crystal	symmetry	case	theory	remark	result
B4 zinc(II) oxide	-	point defect Ir(Zn), spin state with total moment 2 μB for defect charge +1 and 3 μB for defect charge 0	HSE06	a lower electronic state was found; such energies were too low in their lab check	vertical defect-to-conduction-band transition energy, initial charge 0 1.72 eV; vertical PL energy, valence band hole captured by the defect at q = 0 0.82 eV
sublimation Nb2(C3H9NSi)2(NMe2)6(s) → Nb2(C3H9NSi)2(NMe2)6(g) (C3H9NSi has SMILES C[Si](C)(C)[N-2])	-	hypothetical P-1 molecular crystal with 6 formula units in the primitive cell, packing taken from the Ta analog	r²SCAN+rVV10//rev-vdW-DF2	the same calculation in rev-vdW-DF2 missed its lab check on differences between like compounds	magnitude of the static lattice energy (vibrations neglected) 143.4 kJ mol⁻¹; ΔH_sub(298 K) estimated as ΔE_static − 2RT 138.5 kJ mol⁻¹
the reaction Rh(EtCp)(chd)* + O* → Rh(cyclo[CH2CHCHCHCHCH])(EtCp)* + OH* on Rh(100)	-	chd: 1,3-cyclohexadiene	rev-vdW-DF2	-	C-H bond length in the transition state (breaking bond) 1.45 angstrom; forming H-O bond distance at the TS 1.18 angstrom; magnitude of the TS imaginary frequency with the slab atoms held fixed 1282 1/cm; net Bader charge on the adsorbate in the activated complex -0.41 e; E_ZPE(TS) − E_ZPE(IS) -0.14 eV
sphalerite zinc(II) selenide	-	(In(Zn)–V(Se)) defect complex, in the q = +1 charge state	r²SCAN	such values missed their lab check, which had only other elements	initial-state contribution to the Zn 2p XPS binding-energy shift from the pristine crystal, averaged over 2 atoms 3.1 Å from the defect centre 0.77 eV; initial-state chemical shift of the zinc 2p binding energy for one atom 3.2 Å from the centre of the defect, referenced to the perfect lattice 0.79 eV; initial-state contribution to the Se 3d XPS binding-energy shift from the pristine crystal, averaged over 3 atoms 3.3 Å from the defect centre 0.14 eV; initial-state contribution to the Se 3d XPS binding-energy shift from the pristine crystal, averaged over 6 atoms 4.1 Å from the defect centre 0.44 eV; initial-state contribution to the Se 3d XPS binding-energy shift from the pristine crystal, averaged over 3 atoms 4.6 Å from the defect centre 0.49 eV
amorphous Al2O3 surface with OH at an areal density of 7.2 nm⁻²	-	C atom (bonded to 3 H and C; one of 2 alike) of intact adsorbed Hf(MeCp)2Me(OMe), surface coverage 0.45 nm⁻²	PBEsol ΔSCF on r²SCAN+rVV10 geometries	not checked against measurements; one small patch, and a learned potential made the glass; the surface is metastable, as it has a lower form; a bond of the surface opens	core-level C 1s binding-energy shift (relative to C bonded to 3 H and C in gaseous Hf(MeCp)2Me(OMe)) -0.52 eV
N adatom on Mo(110) precovered with 4.5 N(CH3)2 per nm²	-	in-plane cell area 1.12 nm²	rev-vdW-DF2	-	q_ads (Bader) -1.22 e; ΔΦ (after minus before adsorption) 0.08 eV; maximum harmonic vibrational wavenumber of the adsorbate 559 1/cm
gaseous SiF3(acac)	-	name: (acetylacetonato)trifluorosilane	binary-encounter-Bethe (BEB) theory on G0W0 levels//ωB97X-D3(BJ)	this method missed its lab check	maximum total ionisation cross section by electron impact 19.9 Å²
hydrogenated amorphous silicon carbonitride (SiCN:H) with 21% H (modelled as Si46N32C26H28)	-	reaction Si-C + H2 → Si-H + H-C of one molecule with one Si-C bond, at one 1.91 Å bond picked as typical, with the attacked Si bonded to 2 N and 2 C, and the leaving C to 1 H and 3 Si at angles of 97°, 112° and 127° to the bond	PBE0-D3(BJ) on r²SCAN+rVV10 geometries	barely checked against measurements; the glass is a bond-switching model; other bonds change too; this glass's gap and easiest reactions may be those of defects; probably about 0.2 eV too low, to judge by coupled cluster on molecules	E_TS (vs. free gas + empty glass) 2.60 eV; E_a (from the molecule's lowest state next to the bond) 2.73 eV
zinc-blende gallium(III) arsenide	-	(Ga(As)–Te(As)) defect complex, charge 0, spin 1/2, about Cs symmetry, nucleus: Ga with 4 Ga at 2.38 to 2.56 Å, part of the defect and with the most spin	PBEsol on HSE06 geometries	-	∫(ρ↑ − ρ↓) dV over the atom's Voronoi cell 0.191 electrons
O vacancy near the interface of an amorphous SiO2 layer on a MoS2 monolayer	-	4.0 Å deep in the a-SiO2 layer measured from interface 2, bonded to 2 Si	HSE06+D3(BJ)	one site in one model; one charge is only metastable; this method missed its lab check	+2/0 trap level above the valence band edge of amorphous SiO2 2.41 eV; thermodynamic transition level (+2/0), energy below the conduction band minimum of amorphous SiO2 5.07 eV; ε(+1/0) − E_VBM (monolayer MoS2) -0.55 eV; (+1/0) CTL below the CBM of monolayer MoS2 2.67 eV; +1/0 trap level above the valence band edge of amorphous SiO2 2.20 eV; thermodynamic transition level (+1/0), energy below the conduction band minimum of amorphous SiO2 5.27 eV
OH⁻-induced splitting of ZrF3-OZr(OH)3 (ZrO2 model cluster) at its Zr–O bond under aqueous conditions	-	3 additional explicit water molecules, 1 M etchant, hydrolysis	LC-ωPBE-D3(BJ)/SMD//B3LYP-D4	this method missed its lab check; includes the metal's uptake of water; the metal may hold too few waters; forms with a further bridge, which can be much lower, were left out	ΔG of the reactant complex vs. separated reactants (25 °C) -155.5 kJ mol⁻¹; free energy barrier to Zr–O bond breaking measured from the isolated reactants at 25 °C -91.0 kJ mol⁻¹
zinc-blende GeSi	-	point defect Br(Ge), ordered structure, +1 charge state	HSE06 (partly with r²SCAN force constants) + T-matrix	not checked against measurements; rough, as its electronic state depends on the k-points; the real, disordered material conducts heat much less well; rough, as an atom is too loosely held to be harmonic	lowest resonance frequency in phonon scattering from the phase shifts, including broad resonances 1.7 THz
Al(CH3CH(CH2)CH3)2(Me-amd) adsorbed on Al-terminated θ-CuAl2(001)	-	Me-amd: N,N'-dimethylacetamidinate	rev-vdW-DF2	this method missed its lab check on binding energies	ΔG of adsorption at 200 °C and a pressure of 10 Pa, harmonic adsorbate model -0.19 eV; ΔG of adsorption at 300 °C and a pressure of 10 Pa, harmonic adsorbate model 0.18 eV
NiAl(001)/PbTiO3(001)/NiAl(001) capacitor (P4mm film, Ni-terminated electrodes) under short-circuit boundary conditions	-	16 cation layers, TiO2 below, PbO above, CsCl-type NiAl lattice-matched to the film, abrupt interfaces, monodomain, polarization oriented toward the top interface	r²SCAN+rVV10	not checked against measurements	out-of-plane polarization of the mid-film structure, evaluated at zero field 85.0 μC cm⁻²; D at the film center 83.9 μC cm⁻²; out-of-plane strain ε_33 at the film's midplane (reference: bulk at the same in-plane lattice) -0.8 %; bulk-averaged out-of-plane polar cation–anion offset Δz_bulk 0.41 angstrom
C2H5OH adsorbed on clean NiO(100)	-	non-dissociative adsorption, θ = 0.73 nm⁻²	RPBE-D3//r²SCAN+rVV10	not checked against measurements; no Hubbard U	E_ad (negative values indicate attraction to the surface) -0.77 eV
monoclinic zirconium oxide	P21/c	point defect Pd(Zr), charge -3, spin 1/2, about C1 symmetry, nucleus: Zr with 7 O at 1.96 to 2.31 Å, 3.69 Å from the atom with the most spin	PBEsol on HSE06 geometries	not checked against measurements	e²qQ/h (⁹¹Zr) 25.0 MHz